crystal	case	theory	remark	result
gas-phase reaction NbFCl4 → NbCl4 + F	-	CCSD(T)//PBE0-D3(BJ)	not checked against measurements	bond dissociation enthalpy (BDE) at 298 K 435.6 kJ mol⁻¹
gas-phase reaction Ti(MeCp)Cl3 → Ti(MeCp)Cl2 + Cl	-	r²SCAN-D4//PBE0-D3(BJ)	-	bond dissociation enthalpy (BDE) at 298 K 378.7 kJ mol⁻¹
gas-phase reaction Ti(NCO)4 → Ti(NCO)3 + NCO	-	r²SCAN-D4//PBE0-D3(BJ)	not checked against measurements	bond dissociation enthalpy (BDE) at 298 K 420.9 kJ mol⁻¹
gas-phase reaction FeCpI(CO)2 → FeCpI(CO) + CO	-	r²SCAN-D4//PBE0-D3(BJ)	this method missed its lab check; a ground state's spin is unsure	bond dissociation enthalpy (BDE) at 298 K 161.9 kJ mol⁻¹
gas-phase reaction Zn(OH) → Zn + OH	-	r²SCAN-D4//PBE0-D3(BJ)	not checked against measurements	bond dissociation enthalpy (BDE) at 298 K 193.7 kJ mol⁻¹
gas-phase reaction Ca(dmamp)2 → Ca(dmamp) + dmamp	dmamp: 1-dimethylamino-2-methyl-2-propoxo	ωB97M-V//PBE0-D3(BJ)	not checked against measurements	bond dissociation enthalpy (BDE) at 298 K 464.3 kJ mol⁻¹; Δ_rG (298 K, 1 bar) 404 kJ mol⁻¹; Δ_rG (500 K, 1 bar) 360 kJ mol⁻¹; Δ_rG (700 K, 1 bar) 316 kJ mol⁻¹
gas-phase reaction YCl2I → YCl2 + I	-	PBE0-D3(BJ)	not checked against measurements	bond dissociation enthalpy (BDE) at 298 K 367.1 kJ mol⁻¹; reaction entropy ΔS_r (298 K, 1 bar) 124 J/(mol K)
gas-phase reaction BMe(OMe)2 → B(OMe)2 + Me	-	ωB97M-V//PBE0-D3(BJ)	not checked against measurements	bond dissociation enthalpy (BDE) at 298 K 452.7 kJ mol⁻¹; Δ_rG (298 K, 1 bar) 405 kJ mol⁻¹; Δ_rG (500 K, 1 bar) 371 kJ mol⁻¹; Δ_rG (700 K, 1 bar) 338 kJ mol⁻¹
gas-phase reaction TaMeF4 → TaF4 + Me	-	r²SCAN-D4//PBE0-D3(BJ)	-	bond dissociation enthalpy (BDE) at 298 K 278.2 kJ mol⁻¹
the gas-phase reaction W(NtBu)2H2 → W(NtBu)2H + H	-	r²SCAN-D4//PBE0-D3(BJ)	not checked against measurements	bond dissociation enthalpy (BDE) at 298 K 334.4 kJ mol⁻¹
gas-phase reaction Ru(C4H6)(CO)3 → Ru(CO)3 + butadiene	C4H6: butadiene	CCSD(T)//PBE0-D3(BJ)	not checked against measurements	bond dissociation enthalpy (BDE) at 298 K 281.3 kJ mol⁻¹
the gas-phase reaction Si(NHtBu)4 → Si(NHtBu)3 + NHtBu	-	r²SCAN-D4//PBE0-D3(BJ)	not checked against measurements	bond dissociation enthalpy (BDE) at 298 K 391.1 kJ mol⁻¹
the gas-phase reaction Cu(hfac)(C2Me2) → Cu(hfac) + butyne	C2Me2: 2-butyne, butyne: 2-butyne, hfac: hexafluoroacetylacetonato	CCSD(T)//PBE0-D3(BJ)	-	bond dissociation enthalpy (BDE) at 298 K 175.1 kJ mol⁻¹
gas-phase reaction SiCl4(thf) → SiCl4 + THF	thf: tetrahydrofuran	PBE0-D3(BJ)	not checked against measurements; a ligand is only loosely held	bond dissociation enthalpy (BDE) at 298 K 12.9 kJ mol⁻¹; reaction entropy ΔS_r (298 K, 1 bar) 135 J/(mol K)
the gas-phase reaction La(tBu)Cl2 → LaCl2 + tBu	-	r²SCAN-D4//PBE0-D3(BJ)	not checked against measurements	bond dissociation enthalpy (BDE) at 298 K 226.7 kJ mol⁻¹
gas-phase reaction CH2I2 → CH2I + I	-	ωB97M(2)//PBE0-D3(BJ)	-	bond dissociation enthalpy (BDE) at 298 K 214.5 kJ mol⁻¹
gas-phase reaction SeH(NiPr2) → SeH + NiPr2	-	ωB97M(2)//PBE0-D3(BJ)	not checked against measurements	bond dissociation enthalpy (BDE) at 298 K 199.0 kJ mol⁻¹
gas-phase reaction GeMe → Ge + Me	-	ωB97M(2)//PBE0-D3(BJ)	-	bond dissociation enthalpy (BDE) at 298 K 253.2 kJ mol⁻¹
the gas-phase reaction TeMe(hmds) → TeMe + hmds	hmds: bis(trimethylsilyl)amido	r²SCAN-D4//PBE0-D3(BJ)	not checked against measurements; spin-orbit coupling is treated only roughly	bond dissociation enthalpy (BDE) at 298 K 214.8 kJ mol⁻¹
gas-phase reaction AsMe2(NHMe) → AsMe2 + NHMe	-	PBE0-D3(BJ)	not checked against measurements	bond dissociation enthalpy (BDE) at 298 K 252.2 kJ mol⁻¹; reaction entropy ΔS_r (298 K, 1 bar) 178 J/(mol K)
gas-phase reaction ZnMe(OMe) → ZnMe + OMe	-	ωB97M(2)//PBE0-D3(BJ)	not checked against measurements	bond dissociation enthalpy (BDE) at 298 K 367.3 kJ mol⁻¹
gas-phase reaction SnEt3 → SnEt2 + Et	-	ωB97M-V//PBE0-D3(BJ)	-	bond dissociation enthalpy (BDE) at 298 K 153.5 kJ mol⁻¹; Δ_rG (298 K, 1 bar) 100 kJ mol⁻¹; Δ_rG (500 K, 1 bar) 62 kJ mol⁻¹; Δ_rG (700 K, 1 bar) 24 kJ mol⁻¹
gas-phase reaction MgCp(SiMe3) → MgCp + SiMe3	-	PBE0-D3(BJ)	not checked against measurements	bond dissociation enthalpy (BDE) at 298 K 229.0 kJ mol⁻¹; reaction entropy ΔS_r (298 K, 1 bar) 142 J/(mol K)
the gas-phase reaction PtBr4 → PtBr3 + Br	-	r²SCAN-D4//PBE0-D3(BJ)	not checked against measurements; the functionals disagree widely; a ground state's spin is unsure	bond dissociation enthalpy (BDE) at 298 K 184.3 kJ mol⁻¹